DFT results

We ran r2SCAN meta-GGA on orthorhombic RbAuS2 (rubidium gold sulfide) (No. 47) and found that its lowest optical phonon at the zone centre (negative if imaginary) is 65.82 cm⁻¹, its mean lattice thermal conductivity at 300 K is 2.949 W/(m K) and its mean lattice thermal conductivity at 300 K with a single isotope of each element is 2.983 W/(m K). We ran r2SCAN+rVV10 on 2H-CuYO2 (No. 194) (biaxial ε_∥ = +1%, (0001) plane) and found that its energy relative to the unstrained cell is 1.877 meV/atom and its mean in-plane stress, positive in tension is 1.958 GPa.